Calculated properties

We ran ωB97M-V//ωB97X-D3(BJ) on the electron-impact fragmentation of Ga(O2CH)2 gas into the positive ion Ga(O2CH)⁺ and the negative ion O2CH⁻ (remark: not checked against measurements) and found that its thermodynamic threshold (T = 0 K) is 8.18 eV.
We ran PBE0-D3(BJ)//ωB97X-D3(BJ) on the gas-phase dissociative electron attachment e⁻ + isoprene → CH2CHC(CH2)2⁻ + H (parent molecule: 2-methyl-1,3-butadiene) (remark: not checked against measurements) and found that its thermodynamic threshold (T = 0 K) is 3.08 eV.
We ran ωB97M-V//ωB97X-D3(BJ) on the electron-induced dipolar dissociation of gaseous GaOBr into O⁻ and GaBr⁺ (remark: not checked against measurements; unsure, as CCSD(T) disagrees) and found that its thermodynamic threshold (T = 0 K) is 11.07 eV.
We ran B2GP-PLYP-D3(BJ)//ωB97X-D3(BJ) on the gas-phase dissociative electron attachment e⁻ + Ru(acac)2 → Ru(acac) + acac⁻ (acac: acetylacetonato) (remark: not checked against measurements; a ground state's spin is unsure) and found that its thermodynamic threshold (T = 0 K) is 1.88 eV.
We ran r²SCAN-D4//ωB97X-D3(BJ) on dissociative electron capture by gaseous CHF2Br to give CHF2 + Br⁻ (remark: not checked against measurements) and found that its thermodynamic threshold (T = 0 K) is -0.44 eV.
We ran CCSD(T)//ωB97X-D3(BJ) on the Co⁻ + NO channel in DEA to Co(NO) in the gas phase (remark: not checked against measurements; a ground state's spin is unsure; lacks the spin-orbit correction) and found that its thermodynamic threshold (T = 0 K) is 0.22 eV.
We ran B2GP-PLYP-D3(BJ)//ωB97X-D3(BJ) on the gas-phase dissociative electron attachment e⁻ + SiHMe2 → SiMe2⁻ + H (remark: not checked against measurements) and found that its thermodynamic threshold (T = 0 K) is 2.40 eV.
When dissociative electron capture by gaseous TaF3(OH) to form the TaF3⁻ anion and neutral OH is calculated with PBE0-D3(BJ)//ωB97X-D3(BJ) (remark: not checked against measurements), the thermodynamic threshold (T = 0 K) is 4.00 eV.
When the gas-phase dissociative ionization e⁻ + ZnEt2(NMe3) → ZnEt2 + NMe3⁺ + 2 e⁻ is calculated with PBE0-D3(BJ)//ωB97X-D3(BJ) (remark: not checked against measurements), the thermodynamic threshold (T = 0 K) is 7.97 eV.
We ran CCSD(T)//ωB97X-D3(BJ) on the gas-phase dissociative electron attachment e⁻ + Ti(NH2)2(NMe2) → Ti(NH2)2 + NMe2⁻ (remark: not checked against measurements) and found that its thermodynamic threshold (T = 0 K) is 3.35 eV.
We ran PBE0-D3(BJ)//ωB97X-D3(BJ) on the gas-phase dissociative electron attachment e⁻ + Ru(allyl)(CO)3 → Ru(allyl)(CO)2⁻ + CO (remark: not checked against measurements) and found that its thermodynamic threshold (T = 0 K) is -0.44 eV.
We ran r²SCAN-D4//ωB97X-D3(BJ) on dissociative ionization of gaseous V(SiH3)Cl3 by electron impact to give rearranged V(SiH3)Cl2⁺, neutral Cl and 2 outgoing electrons (remark: not checked against measurements) and found that its thermodynamic threshold (T = 0 K) is 11.26 eV.
When dissociative ionization of gaseous Ge(OH)2 to Ge(OH)⁺ + OH + 2e⁻ by electron impact is calculated with B2GP-PLYP-D3(BJ)//ωB97X-D3(BJ) (remark: not checked against measurements), the thermodynamic threshold (T = 0 K) is 11.35 eV.
When Cl⁺ fragment ion production via e⁻ + RuCl2(CO)2 → RuCl(CO)2 + Cl⁺ + 2e⁻ in the gas phase is calculated with B2GP-PLYP-D3(BJ)//ωB97X-D3(BJ) (remark: not checked against measurements), the thermodynamic threshold (T = 0 K) is 15.70 eV.
We ran r²SCAN-D4//ωB97X-D3(BJ) on the gas-phase dissociative ionization e⁻ + HfF(NMe2)3 → HfF(NMe2)2 + NMe2⁺ + 2 e⁻ (remark: not checked against measurements; a ground state's spin is unsure; the ion is taken intact, though it has a lower isomer) and found that its thermodynamic threshold (T = 0 K) is 12.44 eV.
When the electron-impact fragmentation of Ga(OAc)3 gas into the positive ion Ga(OAc)2⁺ and the negative ion OAc⁻ is calculated with ωB97M-V//ωB97X-D3(BJ) (remark: not checked against measurements), the thermodynamic threshold (T = 0 K) is 7.85 eV.